{"formula": "monoclinic hafnium oxide", "sg": "P2_1/c, #14", "case": "scandium-for-hafnium substitution (Sc_Hf), charge +1, spin 1, about C1 symmetry, nucleus: O with 1 Sc at 2.16 Å and 2 Hf at 2.16 to 2.23 Å, with the most spin", "xc": "PBEsol on HSE06 geometries", "remark": "a lower, rearranged state exists", "¹⁷O isotropic hyperfine coupling constant [MHz]": -10.4, "¹⁷O dipolar hyperfine coupling T (A∥ = a_iso + 2T) [MHz]": -39.9, "¹⁷O nuclear quadrupole coupling e²Qq/h [MHz]": -8.85, "integrated spin magnetization in the atom's Voronoi volume [electrons]": 0.543}
{"formula": "a-In-Zn-O (cation ratio In:Zn = 1:3)", "case": "Zn atom (bonded to 4 O; 2.76 Å from the defect) at an O vacancy holding one H (charge -1; as H on metal; the missing O was bonded to 2 In and 2 Zn; nearest metals Zn at 1.9 Å, In at 1.9 Å, Zn at 2.1 Å, In at 2.4 Å and Zn at 2.7 Å)", "xc": "DFT (r2SCAN)", "remark": "not checked against measurements; a learned potential made the glass; it may ionize in a larger cell; metals trap two of the electrons, and in HSE06 such forms are almost never as stable as charge +1; without the cell's charged background, about 0.2 eV higher per unit of positive charge; with the core hole its sign may differ", "initial-state Zn 1s core-level binding energy shift relative to the Zn average in the defect-free film [eV]": -0.07, "change in the atom's initial-state Zn 1s binding energy on introducing the defect [eV]": -0.04}
{"formula": "ZnO, layered hexagonal, buckling suppressed by constraint, Cd dopant on 8.33% of cation sites", "case": "epitaxially strained to the (0001) plane of the wurtzite phase at -2% biaxial strain, single Zn44Cd4O48 SQS", "xc": "r2SCAN+rVV10", "average volume per cation [Å3]": 23.69, "unit-cell c/a ratio": 1.683, "in-plane film stress, averaged over the two in-plane directions (tensile > 0) [GPa]": -14.5}
{"formula": "β-Si3N4(10-10) surface with 4.5 NH2 groups and 4.5 NH groups per nm²", "case": "etch step (*N)2Si(OH)2 + H2O(g) + H2O(g) → (*N)Si(OH)3 + *NH + H2O(g) (H2O breaking the Si-N back bond, with a second H2O as the proton's relay; once the site has reacted with 1 H2O), lateral cell size: 1.32 nm²", "xc": "HSE06-D3(BJ)//r2SCAN+rVV10 with a CCSD(T) cluster correction", "remark": "not checked against measurements", "total binding energy of the two coadsorbed reactants relative to the free molecules and surface (negative if bound) [eV]": -1.32, "reaction energy ΔE_r (free reactants → free products) [eV]": -0.20, "reaction energy ΔE_r (free reactants to adsorbed products, desorption excluded) [eV]": -0.65}
{"formula": "B diffusion along the coincidence-site-lattice interface between Rh(111) and Ti(0001)", "case": "surface cell ratio 16:13, misorientation 13.9°, Ti strain ε1 = 1.6%, ε2 = 1.6%", "xc": "RPBE", "remark": "the same calculation in r2SCAN missed its lab check; an idealized interface; metastable, as the host can rebuild around the defect", "E_a along [-101], with any defect formation energy included [eV]": 1.51, "E_a along [1-21], with any defect formation energy included [eV]": 1.51, "activation energy in the easiest direction minus the bulk value [eV]": -0.54, "E_a,gb(min) − E_a,bulk + ΔE_seg [eV]": -0.75}
{"formula": "zinc-blende Si0.5Ge0.5", "sg": "F-43m, #216", "case": "manganese-for-silicon substitution (Mn_Si), an ordered alloy, charge -2, spin 5/2, about Td symmetry, nucleus: Mn with 4 Ge at 2.46 Å, part of the defect and with the most spin", "xc": "hybrid DFT (HSE06)", "integrated spin magnetization in the atom's Voronoi volume [electrons]": 4.649, "integrated s spin density inside the atomic PAW sphere [electrons]": 0.041, "site-projected net spin of p character (PAW sphere) [electrons]": 0.086, "N_d↑ − N_d↓ in the atom's PAW sphere [electrons]": 4.147}
{"formula": "Ni(Me-amd) adsorbed on Ni/Si-terminated NiSi(010) (axes b < a < c)", "case": "Me-amd: N,N'-dimethylacetamidinate", "xc": "rev-vdW-DF2", "adsorbate net charge from Bader charge analysis [e]": -0.86, "work function shift on adsorption at 1 adsorbate per 1.16 nm² [eV]": -1.34, "highest-frequency harmonic mode of the adsorbate [cm-1]": 3062}
{"formula": "Pd5 cluster on Ag(111)", "case": "lowest-energy isomer identified, without surface reaction", "xc": "r2SCAN+rVV10", "remark": "this method missed its lab check; rests on an intact structure that is metastable against reacting with the surface; this method wrongly makes the bulk metal magnetic", "formation energy per metal atom (reference: bulk metal) [eV]": 0.83}
{"formula": "cubic aluminum arsenide", "case": "carbon-for-arsenic substitution adjacent to a tellurium-for-arsenic substitution (C_As–Te_As), charge 0, Cs symmetry, local vibrational mode: the 2nd highest of 13 found about its light atoms", "xc": "RPBE at r2SCAN's lattice", "remark": "further local modes may be missing", "harmonic mode frequency ω (64-site supercell, Brillouin zone sampled at one point) [cm-1]": 625}
{"formula": "gas-phase protolysis Mo((CH3)3CN)2Cl2 + CH3OH → Mo((CH3)3CN)2(CH3O)Cl + HCl", "xc": "ωB97M-V//ωB97X-D3(BJ)", "κ_Eckart (highest TS, 100 °C)": 1.1, "κ_Eckart (highest TS, 200 °C)": 1.1, "κ_Eckart (highest TS, 300 °C)": 1, "κ_Eckart (highest TS, 400 °C)": 1}
{"formula": "amorphous mixed oxide of indium, gallium and zinc in the atomic proportions 4:1:1", "case": "In atom (bonded to 5 O at 2.10 to 2.26 Å), non-defective cell, melt-quench realization 5", "xc": "HSE06 on r2SCAN geometries", "remark": "such values missed their lab check, which had only other elements; a learned potential made the glass", "quadrupole coupling constant C_Q of ¹¹⁵In [MHz]": 271}
{"formula": "Si vacancy near the Si2N2O/Si(001) interface", "case": "depth 5.0 Å in Si (interface 2), site coordinated by 4 Si", "xc": "DFT (r2SCAN)", "remark": "one site in one model; a nearby site is lower; a lower state of another sort isn't counted; the same calculation in HSE06 missed its lab check", "ε(0/-1) − E_VBM, Si [eV]": 0.63}
{"formula": "sphalerite-type ZnS with Mg occupying 33.3% of the cation sublattice", "case": "fully relaxed Zn32Mg16S48 supercell, one special quasi-random structure", "xc": "HSE06 on r2SCAN+rVV10 geometries", "remark": "not checked against measurements", "valence band offset relative to the wurtzite phase (anion-aligned) [eV]": -0.01, "CBM offset from the wurtzite phase with alignment at the anions [eV]": -0.07}
{"formula": "metal-ferroelectric-metal stack of (001)-oriented P4mm PbZr0.5Ti0.5O3 and Rh(001) electrodes at zero bias", "case": "16 cation planes thick, ending in (Zr,Ti)O2 below and PbO above, ordered alloy, fcc Rh strained to fit the film, single domain, polarized away from the top interface, at the interface that the polarization points toward", "xc": "r2SCAN+rVV10", "remark": "not checked against measurements; the electrode is strained by up to 6.0%; an interface reacted", "d_int (last cation plane of the film to first plane of the electrode) [Å]": 2.32, "first-layer buckling of the electrode [Å]": 0.60, "Bader charge summed over the near half of the electrode, per interface area [e/nm²]": -1.74, "mean QTAIM charge of the outermost O atoms in the film [e]": -1.25, "maximum protrusion of film oxygen beyond the film's outermost cations [Å]": -0.13}
{"formula": "CdTe (F-43m) with Sb on 3.12% of the Te sites (4.5×10²⁰ cm⁻³)", "case": "periodic array of neutral dopants, at the undoped r2SCAN+rVV10 lattice, no spin-orbit coupling", "xc": "DFT (r2SCAN)", "remark": "not checked against measurements; the mass is rough, as the band is strongly mixed", "relative band velocity at E_F (doped/undoped, with the dopant-array band-folding correction)": 0.99}
{"formula": "amorphous Ga2O3 (a-Ga2O3)", "case": "O atom (bonded to 3 Ga at 1.86 to 2.09 Å), non-defective cell, melt-quench realization 5", "xc": "HSE06 on r2SCAN geometries", "remark": "such values missed their lab check; a learned potential made the glass; the sign means little, as η is near 1", "¹⁷O quadrupolar coupling constant C_Q [MHz]": -4.54}
{"formula": "(0001) surface of α-Al2O3, hydroxylated with 15.3 bridging OH per nm²", "case": "reaction O-H* + (O)2SiH2* → (O)3SiH* + H2 (later ligand exchange; following O-H* + SiH2Cl2 → O-SiH2Cl* + HCl and then O-H* + O-SiH2Cl* → (O)2SiH2* + HCl; the grafted Si is bonded to two O of the surface), computational cell spanning 1.37 nm^2", "xc": "rev-vdW-DF2//r2SCAN+rVV10", "remark": "r2SCAN+rVV10 missed its lab check on barriers", "activation energy E_a [eV]": 1.23, "activation barrier for the reverse reaction, starting from the adsorbed products [eV]": 1.55}
{"formula": "3C-SiC", "sg": "F-43m", "case": "Al on Si's site next to a vacancy of Si, in the lowest form on its migration path", "xc": "hybrid DFT (HSE06)", "remark": "the pair may not be bound; not checked against measurements", "defect relaxation volume in charge state -1 at E_F = E_VBM [Å3]": -5.9, "V_rel (q = -1, E_F = CBM) [Å3]": -5.5}
{"formula": "platinum dialuminide (PtAl2)", "sg": "Fm-3m, #225", "case": "interstitial nitrogen atom (N_i), 1 bar N2 atmosphere, in the absence of compound formation", "xc": "r2SCAN+rVV10 on rescaled r2SCAN geometries", "remark": "not checked against measurements; the lowest interstitial has a host atom off its site, which may take a high barrier to reach; in the undisturbed crystal it would dissolve less, bind to vacancies much more strongly and perhaps move faster", "log₁₀ solubility of N (N/host atomic ratio) at 100 °C": -6.0, "log₁₀ solubility of N (N/host atomic ratio) at 400 °C": -4.9, "log₁₀ solubility of N (N/host atomic ratio) at 800 °C": -4.3}
{"formula": "N2H4 adsorbed on the (111) face of iridium already covered with 1.9 cyclopentadienyl ligands per square nanometer", "case": "periodic surface cell of 1.61 square nanometres", "xc": "optB88-vdW//rev-vdW-DF2", "remark": "the same calculation in rev-vdW-DF2 missed its lab check on clean surfaces; the layer has a lower arrangement that the search missed; the clean surface's cell may differ in width", "E_ads − E_ads(clean surface), positive if weaker [eV]": 0.26}
{"formula": "reaction of H3O⁺(aq) with the MoO3 model cluster MoO2(OH)-OMoO2OH that hydrolyzes the Mo–O bond", "case": "microsolvated by 2 additional H2O, c(etchant) = 1 mol/L, bond hydrolysis", "xc": "B3LYP-D4/C-PCM", "remark": "this method missed its lab check; the metal has fewer neighbors than in many solids, so may react far more easily than its film; the metal may hold too few waters; ωB97M-V's barriers on metals are below measured ones; forms with a further bridge, which can be much lower, were left out", "G(top) − G(bottom) at 25 °C for the two points that set the ωB97M-V barrier [kJ/mol]": 70.5}
{"formula": "reaction Hf(N(CH3)2)2(NH2)(Cp)* → Hf(N(CH3)2)2(Cp)* + NH2* on Hf/N-terminated HfN(100)", "xc": "harmonic transition-state theory on RPBE//rev-vdW-DF2", "log₁₀ of the forward rate constant k_f (s⁻¹) at 200 °C": 5.0, "log₁₀ of the forward rate constant k_f (s⁻¹) at 300 °C": 6.5, "log₁₀ of the forward rate constant k_f (s⁻¹) at 400 °C": 7.5, "base-10 logarithm of the per-site reverse rate constant in s⁻¹ at 300 °C and unit coverages": 6.5}
{"formula": "clean (001)-oriented C54 TiSi2 surface", "case": "O atom (bonded to C and Ti, and to Ti of the surface; one of 2 alike) of intact adsorbed Ti(OiPr)4, at a coverage of 0.64/nm²", "xc": "PBEsol ΔSCF on r2SCAN+rVV10 geometries", "remark": "its lab check passed, but had no case like this; the thin slab distorts; the surface is metastable, as it has a lower form", "O 1s binding energy (referenced to the Fermi level, calibrated to one measured line) [eV]": 531.45}
{"formula": "Pt_3 on single-layer MoSe2", "case": "lowest-energy isomer identified, without surface reaction", "xc": "DFT (PBEsol)", "remark": "the same calculation in r2SCAN+rVV10 missed its lab check", "average adatom–adatom binding energy per atom of the cluster, isolated-adatom reference (positive = attractive) [eV]": 0.49, "reaction energy for cluster(N) → cluster(N−1) + isolated adatom, all adsorbed [eV]": 1.37, "formation energy per metal atom (reference: bulk metal) [eV]": 2.49}
{"formula": "Ti2AlN", "sg": "P6_3/mmc, #194", "case": "vacancy-mediated lanthanum diffusion, occupying the Al lattice site, associated with a missing Al atom", "xc": "optB86b-vdW on r2SCAN geometries", "remark": "not checked against measurements", "impurity–vacancy binding energy (positive if attractive) [eV]": 1.03}
{"formula": "a-In-Zn-O (cation ratio In:Zn = 5:1)", "case": "O atom (of a hydroxyl; neighbours Zn at 1.96 Å (which has 4 O), In at 2.21 Å (6 O), In at 2.39 Å (6 O); H at 1.009 Å; 1.01 Å from the defect) at interstitial H (charge +1; as a hydroxyl; nearest metals Zn at 2.4 Å, In at 2.6 Å, In at 2.7 Å, In at 2.8 Å and Zn at 2.8 Å)", "xc": "HSE06 ΔSCF on r2SCAN geometries", "remark": "a learned potential made the glass; without the cell's charged background, about 0.2 eV higher per unit of positive charge", "ΔE_B(O 1s) with respect to the pristine-film O average [eV]": 1.28}
{"formula": "gaseous Cu(hfac)(NH2)2", "case": "hfac: hexafluoroacetylacetonate", "xc": "ωB97X-D3(BJ)", "permanent dipole moment [D]": 0.43}
{"formula": "amorphous mixed oxide of indium, gallium and zinc in the atomic proportions 3:2:1", "case": "In atom (bonded to 6 O; 3.08 Å from the defect) at an O vacancy (charge +2; the missing O was bonded to 1 Ga and 3 Zn; nearest metals Zn at 2.4 Å, Zn at 2.5 Å, Zn at 2.6 Å, Ga at 2.7 Å and In at 3.1 Å)", "xc": "HSE06 on r2SCAN geometries", "remark": "such values missed their lab check, which had only other elements; a learned potential made the glass", "quadrupole coupling constant C_Q of ¹¹⁵In [MHz]": 307}
{"formula": "the reaction SiH3CH3* → SiH2CH3* + H* on Si-terminated tetragonal WSi2(112) precovered with 18.5 W per nm²", "case": "1.24 nm² cell", "xc": "harmonic transition-state theory on optB88-vdW//rev-vdW-DF2", "remark": "the same calculation in rev-vdW-DF2 missed its lab check on clean surfaces' barriers; the barrier may be far too high, as the path may not begin at the reactant's lowest pose; the layer is metastable; the barrier may be far too high, as the top wasn't joined to the reactant; no saddle, as the path falls straight to the products", "log₁₀ of the surface reaction probability per collision from the gas phase at 300 °C": 0.0}
{"formula": "excess Zr atom in non-crystalline Ti47N33O20", "case": "initially placed in the largest voids and relaxed, averaged over sites", "xc": "DFT (r2SCAN)", "remark": "not checked against measurements; a learned potential made the glass", "solution energy relative to bulk Zr [eV]": -1.04}
{"formula": "elementary step CHCHCHC* → CHCHCC* + H* on the Al/Cu-terminated η2-CuAl(001) surface, with cell axes ordered b < c < a", "xc": "harmonic transition-state theory on RPBE//rev-vdW-DF2", "log₁₀ of the forward rate constant k_f (s⁻¹) at 200 °C": -6.6, "log₁₀ of the forward rate constant k_f (s⁻¹) at 300 °C": -3.2, "log₁₀ of the forward rate constant k_f (s⁻¹) at 400 °C": -0.9, "base-10 logarithm of the per-site reverse rate constant in s⁻¹ at 300 °C and unit coverages": 1.1}
{"formula": "molybdenum (Mo)", "sg": "Im-3m, #229", "case": "C-O interstitial pair, 108-site supercell, pair separation 3.81 Å, 1 common host neighbor, C coordinated by 6 Mo and O by 4 Mo", "xc": "DFT (r2SCAN)", "V_rel(pair) − ΣV_rel(isolated defects) [Å3]": 0.3, "greatest distance moved by a host atom [Å]": 0.38, "net Bader charge of carbon [e]": -1.50, "shortest C-Mo interatomic distance [Å]": 1.96, "net Bader charge of oxygen [e]": -1.25, "shortest O-Mo interatomic distance [Å]": 1.93}